First-principles data

At the r²SCAN level, a small hole polaron in monoclinic Ba2Sn3O8 in C2/m, #12 shows a polaron binding energy of 0.63 eV, an energy level above the valence band maximum of 1.85 eV and a structural distortion energy ΔE_dist of 1.22 eV.
According to r²SCAN, a small hole polaron in tetragonal Ga2SbP in I-42d, #122 (remark: no self-trapped carrier was found) has a polaron binding energy of 0.00 eV.
At the r²SCAN+rVV10 level, a small hole polaron in monoclinic Ag2CdSiSe3S in Cm, #8 (remark: no self-trapped carrier was found) shows a polaron binding energy of 0.00 eV.
At the r²SCAN level, a self-localized electron in cubic Mg3ZnO4 in Pm-3m, #221 (remark: no self-trapped carrier was found) shows a polaron binding energy of 0.00 eV.
According to r²SCAN+rVV10, a small hole polaron in orthorhombic InAsS3 in Pnma, #62 (remark: no self-trapped carrier was found) has a polaron binding energy of 0.00 eV.
At the r²SCAN+rVV10 level, a self-localized electron in tetragonal Cu2InAlTe4 in I-4, #82 (remark: no self-trapped carrier was found) shows a polaron binding energy of 0.00 eV.
At the r²SCAN+rVV10 level, a small hole polaron in monoclinic In2Te2Se in Cc, #9 (remark: no self-trapped carrier was found) shows a polaron binding energy of 0.00 eV.
According to r²SCAN+rVV10, a self-localized electron in monoclinic Al4(P2S6)3 in C2, #5 has a polaron binding energy of 0.44 eV, a level position below the CBM of 1.44 eV, a structural distortion energy ΔE_dist of 1.00 eV and a barrier height for site-to-site hopping of 0.40 eV.
According to r²SCAN, a small hole polaron in tetragonal Nb2Ir2GaSb in I-42d, #122 (remark: no self-trapped carrier was found) has a polaron binding energy of 0.00 eV.
According to r²SCAN, a self-localized electron in hexagonal InAlO3 in P63/mmc, #194 (remark: no self-trapped carrier was found) has a polaron binding energy of 0.00 eV.
According to r²SCAN, a self-localized electron in alpha-Y2TiO5 has a polaron binding energy of 0.62 eV, a level position below the CBM of 1.56 eV, a structural distortion energy ΔE_dist of 0.94 eV and a barrier height for site-to-site hopping of 0.17 eV.
According to r²SCAN, a self-localized electron in monoclinic HgZnS2 in Cm, #8 (remark: no self-trapped carrier was found) has a polaron binding energy of 0.00 eV.